Ti2RhC (R-3m), (11-20) surface, 8.9 Å film | DFT (PBEsol) | specific surface energy 2.61 J m⁻²
Hf2Ir (No. 139), (100)-oriented surface, 4.9 Å thick | PET-OMAD-S (machine-learned potential) | specific surface energy 2.61 J m⁻²
Ti2MnIn (No. 123), (110)-oriented surface, 6.4 Å thick | r²SCAN+rVV10 | specific surface energy 2.09 J m⁻²
LaBi3 (No. 139), (100)-oriented surface, 9.4 Å thick | r²SCAN+SOC (remark: doubtful: it includes the strain energy of another functional's geometry) | specific surface energy 0.54 J m⁻²